{"formula": "InGa3Se4", "sg": "Pm-3m", "xc": "optB88-vdW", "remark": "doubtful", "mixing enthalpy with respect to Fm3̄m InSe and Fm3̄m GaSe [meV/atom]": 11.97}